Computed values

1. NbCu2 (space group P6/mmm, no. 191), compare: elements: BEEF-vdW BEEF-vdW formation energy 0.013 eV per atom, BEEF-vdW ensemble spread in E_form 0.049 eV per atom
2. Al4SiC4 (space group Pnma, no. 62), compare: mixture: BEEF-vdW BEEF-vdW formation energy -0.100 eV per atom, BEEF-vdW ensemble spread in E_form 0.203 eV per atom, ensemble spread of the energy of decomposition into competing phases 2 meV/atom, ensemble fraction with E < E(competing-phase mixture) 0.00 %
3. Ho4AlS2 (space group Cmcm), compare: mixture: BEEF-vdW BEEF-vdW formation energy -1.238 eV per atom, BEEF-vdW ensemble spread in E_form 0.121 eV per atom, ensemble spread of the energy of decomposition into competing phases 12 meV/atom, ensemble fraction with E < E(competing-phase mixture) 7 %